First-principles data

crystal & case & method & remark & r(Si_attacked–S_molecule) [angstrom] \\
\hline
OSG network (SiCOH) of composition Si₃₀C₁₀O₅₅H₃₀ with a third as many CH3 groups as silicon atoms & reaction Si-CH3 + H2S → Si-SH + CH4 of one molecule with one Si-CH3 bond, after the molecule has cleaved one typical 1.83 Å bond between the attacked Si center with 3 O and 1 C ligands and a leaving C connected to 3 H and 1 Si at 110, 111 and 112 degrees to that bond & r2SCAN+rVV10 & the glass is a bond-switching model & 2.11 \\
Si₄₀C₄₄H₆₀ model of a-SiC:H at 42 at% H & reaction Si-CH3 + H2S → Si-SH + CH4 of one molecule with one Si-CH3 bond, one 1.89 Å bond taken as typical, Si (attacked, 4 C neighbours) and C (leaving, 3 H and 1 Si neighbours at 111°, 111° and 112° to the bond), once reacted & r2SCAN+rVV10 & the glass is a bond-switching model & 2.18 \\